Simulation summary

vanadium nitride (VN) (P6̄m2), Bi atom occupying a N lattice site (Bi_{N}), chemical potentials bounded by the elemental phases or spontaneous vacancy formation, competing compounds not considered | optB86b-vdW on r2SCAN geometries (remark: not checked against measurements) | dissolution energy of Bi from bulk Bi (V-rich) 11.23 eV | dissolution energy of Bi from bulk Bi (N-rich) 13.96 eV
Sn–O scission reaction between H₃PO₄ and a water-solvated tin silicate cluster (SnF₃-OSi(OH)₃), microsolvated by 3 extra waters, 1 mol/L etchant, metal binds the entering ligand first | LC-ωPBE-D3(BJ)/SMD//B3LYP-D4 (remark: this method missed its lab check; includes the metal's uptake of water; the metal may hold too few waters; forms with a further bridge, which can be much lower, were left out) | Gibbs energy change ΔG for forming the prereaction complex from the separated reactants at 25 °C -120.1 kJ/mol | activation free energy from the separated reactants to the first transition state (Sn–O bond formation) at 25 °C -62.3 kJ/mol | Gibbs energy change at 25 °C from the separated reactants to the first intermediate (bond uncleaved, metal bearing a new group other than water) -132.9 kJ/mol | Gibbs free energy of the second intermediate (bond intact, new non-water ligand on the metal) relative to the separated reactants at 25 °C -106.5 kJ/mol | TS3 free energy vs. free reactants (Sn-O bond rupture, 25 °C) -67.7 kJ/mol | ΔGPC relative to isolated reactants (T = 25 °C) -121.5 kJ/mol